Calculated properties

## W6Fe7 mu phase, (01-12) surface plane, terminated by a half layer of Fe, with W, Fe and W2Fe2 beneath
DFT (r2SCAN) results
outward relaxation of surface Fe atoms relative to the slab center: -0.05 Å

## γ-Nb4N3 in I4/mmm, neutral N vacancy, site 4d at 0 0.5 0.25, N-rich
DFT (r2SCAN) results
unrelaxed defect formation energy: 2.61 eV
change in net magnetisation: 0.0 μ_B